Within PET-MAD-S 1.6+D3(BJ) (machine-learned potential), Sr₄As₂ClBr (P1̄) is found to have a V/N of 30.9 Å3/atom. Within GGA-PBEsol, MnO₂ (manganese(IV) oxide) (Pnnm) (+1.5% (001) biaxial strain) is found to have a cell parameter a of 4.402 Å, a unit-cell edge length b of 4.478 Å, a unit-cell parameter c of 2.803 Å, a ρ_calc of 5.226 g/cm³, a nearest-neighbor distance averaged over all atoms of 1.870 Å and a d_min(Mn–first shell) of 1.870 Å. Experimentally, unstrained MnO2 (phase not stated) has a density of 5.02 g/cm³. Within optB86b-vdW, SiO2 (P21/c) is found to have a conduction-band effective mass of 0.58 m₀. As measured, SiO2 (amorphous) has an electron mass of 0.5 m_e (film, tunnelling effective mass, thermally grown thin oxide, Fowler-Nordheim tunnelling). MnFeCo₂Pt₆ (P2₁/m) was studied in HISS (remark: not the ground state), where its computed band gap Eg equals 0.00 eV. K2NaBi (P63/mmc) was studied in BEEF-vdW, where its formation enthalpy equals -0.40 eV per atom. Within DSH, SrMg₂Sb₂O₈ (P3̄) (fixed SrMg₂P₂O₈ cell) is found to have a computed direct band gap of 6.755 eV. Sr2Ag2SeTeF2 (Cmm2) was studied in GGA-PBEsol, where its conduction-band effective mass equals 0.22 m₀. Within DFT-LDA, Pd₄NiCuGa₂ (P4/mmm) is found to have a DOS near EF (about ±0.2 eV) of 0.443 states/eV per atom. CdHgSeTe (Pmm2) was studied in Stillinger-Weber (force field) (remark: without LO-TO splitting), where its ω_max(Γ) equals 232 cm⁻¹. LaRuFeSi₂ (I4̄m2) was studied in r2SCAN+SOC, where its DOS near EF (about ±0.2 eV) equals 0.506 states/eV per atom. Within r2SCAN meta-GGA, Au₃Cu₄Si (P4/mmm) (P = 6 GPa) is found to have a V/N of 13.6 Å3/atom. Within r2SCAN+rVV10, MgNb₂C (R3m) is found to have a formation enthalpy of -0.35 eV per atom. YCuGe (P6̄m2) was studied in r2SCAN meta-GGA (remark: doubtful: it relaxed to a cell whose proportions differ from the given one's by over 8%), where its DOS near EF (about ±0.2 eV) equals 0.560 states/eV per atom and its mean Fermi velocity ⟨vF⟩ equals 4.315 10⁵ m/s. Within GGA-PBEsol, Fe₈Al (I4/mmm) is found to have a DOS near EF (about ±0.2 eV) of 0.966 states/eV per atom and a highest spin moment of any atom of 2.192 μ_B. Within GGA-PBEsol, HP2-silicon(IV) sulfide is found to have a conduction-band effective mass of 0.85 m₀. Within WC, AuAg₂Sn₃ (P6₃/mmc) (fixed AuCu₂Sn₃ cell) is found to have a DOS near EF (about ±0.4 eV) of 0.313 states/eV per atom.